| compound | symmetry | case | theory | remark | result | lab value |
|---|---|---|---|---|---|---|
| body-centered cubic Nb | - | - | optB86b-vdW | - | near-Fermi-level density of states (DOS, window half-width ≈ 0.2 eV) 1.505 states/eV per atom; mean carrier speed at the Fermi energy 5.644 10⁵ m/s; Voigt–Reuss–Hill shear modulus 29.23 GPa; VRH Young's modulus 83.18 GPa; elastic modulus C11 257.9 GPa; elastic modulus C12 140.9 GPa | shear modulus = 37.2 GPa (293 K), Young's modulus = 105 GPa (293 K, isotropic aggregate), C11 = 246.5 GPa (bcc, single crystal, 300 K), C12 = 134.5 GPa (bcc, single crystal, 300 K) |
| MnCoPdNi | Pmm2 | - | DFT (PBEsol) | - | near-Fermi-level density of states (DOS, window half-width ≈ 0.2 eV) 0.788 states/eV per atom; mean carrier speed at the Fermi energy 2.854 10⁵ m/s; spin polarisation near the Fermi level -52.16 %; max. atomic spin moment ms 3.392 Bohr magnetons | - |
| CoNiB2 | P21/m | - | revPBE | - | near-Fermi-level density of states (DOS, window half-width ≈ 0.2 eV) 0.464 states/eV per atom | - |
| ordered W1.5Mo1.5BP | Amm2 | - | DFT-LDA | - | near-Fermi-level density of states (DOS, window half-width ≈ 0.2 eV) 0.536 states/eV per atom | - |
| BiTaS2Se2 | P3m1 | - | DFT-LDA | - | near-Fermi-level density of states (DOS, window half-width ≈ 0.2 eV) 0.710 states/eV per atom | - |
| orthorhombic NiGe | Pnma | uniaxially strained by +2% along [010] | DFT (PBE) | - | near-Fermi-level density of states (DOS, window half-width ≈ 0.2 eV) 0.305 states/eV per atom; strain-induced change in total energy 1.843 meV/atom; stress along the uniaxial loading direction (positive for tension) 1.981 GPa | - |
| Hf2TiNbN4 | Pmmm | biaxial ε∥ = -2%, (100) plane | RPBE | - | near-Fermi-level density of states (DOS, window half-width ≈ 0.2 eV) 0.368 states/eV per atom | - |
| Si5C3Ge2 | R3m | at 5 gigapascals | DFT (PBEsol) | doubtful: the k-mesh, or the interpolation on it, may be too coarse | near-Fermi-level density of states (DOS, window half-width ≈ 0.2 eV) 0.202 states/eV per atom | - |
| Ti3WIrCu5 | Amm2 | - | DFT (PBEsol) | - | near-Fermi-level density of states (DOS, window half-width ≈ 0.2 eV) 0.700 states/eV per atom | - |
| TiN | P63/mmc | uniaxially strained by +2% along [11-20] | BLYP | - | near-Fermi-level density of states (DOS, window half-width ≈ 0.2 eV) 0.531 states/eV per atom | - |
| HfWO4 | P4/mmm | +3% biaxial strain in the (110) plane, other dimensions held | rSCAN | - | near-Fermi-level density of states (DOS, window half-width ≈ 0.2 eV) 0.782 states/eV per atom | - |
| TaWRu3Co3 | P4mm | -0.75% biaxial strain in the (001) plane | DFT (r2SCAN) | - | near-Fermi-level density of states (DOS, window half-width ≈ 0.2 eV) 0.756 states/eV per atom; strain-induced change in total energy 1.924 meV/atom; mean in-plane stress σ∥ (positive = tensile) -3.199 GPa | - |